DFT results

Crystal  Space group  Functional  Result
NaTl2ScCl6  P21/c, monoclinic  r2SCAN+rVV10  energy above hull (E_hull) 0.0 meV/atom; cohesive energy 3.75 eV/atom; mass per unit volume 4.35 g cm⁻³; E_form (SOC) -1.922 eV/atom
SmCo2Ge2  I4/mmm  r²SCAN  partial DOS of Sm 5d states at EF per eV and Sm atom 0.53; partial DOS of Co 3d states at EF per eV and Co atom 0.72; partial DOS of Ge 4s states at EF per eV and Ge atom 0.026; partial DOS of Ge 4p states at EF per eV and Ge atom 0.21
Sc2ZnSi2  C2/m  r²SCAN  absorption cross section per unit volume of a small sphere in water from 400 to 700 nm 13 μm²/μm³; absorption cross section per unit volume of a small sphere in water from 700 to 1350 nm 6.2 μm²/μm³
MnScZr2S6  R3, rhombohedral  r²SCAN  magnetization 0.22 T; spin polarization ratio at the Fermi level -96 %
K6Pb2O5  P-1, triclinic  r²SCAN  minimum lead–oxygen bond distance d_min 2.15 Å; minimum potassium–oxygen bond distance d_min 2.58 Å
CaHI (calcium hydride iodide)  P4/nmm, tetragonal  r2SCAN+rVV10  H 1s orbital occupancy per atom 1.7; mean energy of the filled hydrogen 1s states measured from the valence band edge -1.93 eV; I 5p orbital occupancy per atom 5.7; mean energy of the filled iodine 5p states measured from the valence band edge -1.58 eV
Ca3Au3Sn  C2/m  r²SCAN  EFG tensor eigenvalue Vzz for Sn 12.3 ×10²¹ V/m²; (Vxx − Vyy)/Vzz at the Sn site 0.12
Ca4AuIn3  P4/mmm, tetragonal  r²SCAN  ε1 at 633 nm -8.4; ε″(633 nm) 8.6
La3Ag2Ga4  C2/m, monoclinic  r²SCAN  density of electronic states at εF 0.54 per eV per atom
Ag2NiSnF8  P2/m, monoclinic  r2SCAN+U  dE_g/dP -47.8 meV/GPa; computed slope of Eg versus the natural logarithm of volume 0.88 eV; computed hydrostatic deformation potential of the lowest direct gap (dE/d ln V) 0.50 eV; d(log moment)/d(log volume) -0.02; inverse volume compressibility 18.4 GPa
ZnV2O4  P1, triclinic  r2SCAN+U  stiffness coefficient c11 294 GPa; stiffness coefficient c12 138 GPa; stiffness coefficient c13 133 GPa; stiffness coefficient c22 286 GPa; stiffness coefficient c23 137 GPa; stiffness coefficient c33 302 GPa
NbMn3Pt12  P4/mmm, tetragonal  r²SCAN  Bader partial charge averaged over Nb sites 1.75 e; Bader partial charge averaged over Mn sites 1.12 e; Bader partial charge averaged over Pt sites -0.43 e